Calculated properties

With CCSD(T)//ωB97X-D3(BJ), we obtain for the gas-phase dissociative ionization e⁻ + GeCl3(OMe) → GeCl2(OMe) + Cl⁺ + 2 e⁻ (remark: not checked against measurements) a thermochemical threshold energy at 0 K of 16.85 eV.
With RPBE on r2SCAN geometries, we obtain for vacancy-mediated migration of Ge in niobium trialuminide (#139) (on the Al sublattice, in a pair with one Al vacancy) (remark: the same calculation in r2SCAN missed its lab check) an activation energy of diffusion at a fixed vacancy concentration of 0.69 eV.